First-principles data

compound; system; theory; remark; result
amorphous 2:2:1 indium-gallium-zinc oxide; "O atom (bonded to 2 In, 1 Ga and 1 Zn; 3.48 Å from the defect) at interstitial H (charge -1; as H on metal; nearest metals Ga at 1.6 Å, In at 1.9 Å, Ga at 2.7 Å, Zn at 3.1 Å and Ga at 3.2 Å)"; HSE06 on r2SCAN geometries; "such values missed their lab check; a learned potential made the glass; usually not the lowest form at this charge"; NQCC C_Q for ¹⁷O 4.51 MHz
the gas-phase reaction HfCp2Cl2 + HF → HfCpFCl2 + CpH; -; PBE0-D3(BJ); "not checked against measurements; the barrier from the reactants' complex may be much higher"; "single-step enthalpy of the transition state relative to separated reactants at 298 K 80.2 kJ/mol; S(TS) − ΣS(separated reactants) at 298 K and 1 bar, one step -147 J/(mol K)"
ZrO2 (Pca2₁) doped with Sn at 12.5% of the cation sublattice; stress-free, one quasi-random Zr28Sn4O64 cell; DFT-r2SCAN; not checked against measurements; "a-axis length 5.318 Å; b-axis lattice parameter 5.062 Å; c-axis length 5.104 Å"
amorphous In-Ga-Zn oxide (In:Ga:Zn = 3:1:1); O atom (bonded to 4 In at 2.12 to 2.41 Å), defect-free, quenched sample 2; LAK on r2SCAN geometries; "such values missed their lab check; a learned potential made the glass"; NQCC C_Q for ¹⁷O 2.99 MHz
hydroxylated (101) surface of α-cristobalite SiO2, 4.9 OH nm⁻², all single silanols; "reaction O-Si(nPr)Cl2* + H2O → O-Si(nPr)Cl(OH)* + HCl (co-reactant's ligand exchange; following O-H* + Si(nPr)Cl3 → O-Si(nPr)Cl2* + HCl; the grafted Si is bonded to one O of the surface), 1.63 nm² cell"; ωB97M-V//r2SCAN+rVV10 with a CCSD(T) cluster correction; not checked against measurements; "adsorption energy prior to reaction, negative for binding -0.53 eV; reaction energy ΔE, separated reactants → separated products -0.31 eV; ΔE_rxn from the separated reactants to the adsorbed products, prior to desorption -0.67 eV; energy needed to release the adsorbed product into the gas phase 0.36 eV"
ZrO2 (Pca2₁) doped with Ce at 6.25% of the cation sublattice; stress-free, one quasi-random Zr30Ce2O64 cell, uniform polarization reversal with oxygen crossing the cation planes, through Pbcm; DFT (LDA); "the same calculation in r2SCAN+rVV10 missed its lab check; real films switch at far lower fields"; "Ec (intrinsic, max. path slope, forward) 13.9 MV/cm; Ec,int from the path's maximum slope, backward direction 13.9 MV/cm"
wurtzite AlN co-doped with Sr (12.5% of cation sites) and Zr (12.5% of cation sites); stress-free, one quasi-random Al36Sr6Zr6N48 cell; r2SCAN+rVV10; -; "crystal volume per cation-sublattice site 24.02 Å³; c/a lattice parameter ratio 1.577; mean wurtzite u value 0.3860"
amorphous SiOCN with 11 at.% H (Si40O40N18C10H14 model); reaction Si-N + H2O → Si-OH + H-N of one molecule with one Si-N bond, mean over 3 typical bonds; r2SCAN+rVV10; "barely checked against measurements; the glass is a bond-switching model; probably about 0.2 eV too low, to judge by coupled cluster on molecules; at some sites the attacked bond doesn't fully break; at some sites it includes a lasting rearrangement of the glass; at some sites a higher saddle may lie on the way"; energy of the transition state with respect to the separated reactants (free molecule and glass) 1.39 eV
gaseous PF2; name: phosphorus difluoride; PBE0-D3(BJ)//ωB97X-D3(BJ); not checked against measurements; "vertical ionization energy 9.29 eV; AIE 9.02 eV; EA_vert 0.43 eV; adiabatic electron affinity 0.64 eV; VDE of the anion 0.88 eV"
gas-phase reaction Zn(OiPr)2 + NH3 → Zn(NH2)(OiPr) + iPrOH; -; ωB97M(2)//PBE0-D3(BJ); not checked against measurements; reaction enthalpy ΔHr at T = 298 K 20.3 kJ/mol
a-GaZnO (Ga:Zn = 1:5); "O atom (bonded to 1 Ga and 2 Zn; 3.42 Å from the defect) at an O vacancy (charge +2; the missing O was bonded to 4 Zn; nearest metals Zn at 2.4 Å, Zn at 2.5 Å, Zn at 2.5 Å, Zn at 2.7 Å and Zn at 3.6 Å)"; DFT-r2SCAN; "not checked against measurements; a learned potential made the glass; without the cell's charged background, about 0.2 eV higher per unit of positive charge; with the core hole its sign may differ"; "O 1s XPS binding energy shift (initial-state approximation) referenced to the mean of all O sites in the defect-free film 0.22 eV; O 1s binding energy shift in the initial-state approximation, relative to the same atom without the defect 0.40 eV"
gaseous GaH3(NCMe)⁻; doublet, anion of: (acetonitrile)trihydridogallium; ωB97X-D3(BJ); -; "center–ligand internuclear distance R(Ga–H) 1.609 Å; Ga-N internuclear distance 1.985 Å; minimum H-Ga-H angle 112 °; maximum bond angle θ(H-Ga-H) 113 °; minimum H-Ga-N angle 105 °; largest H–Ga–N bond angle 108 °"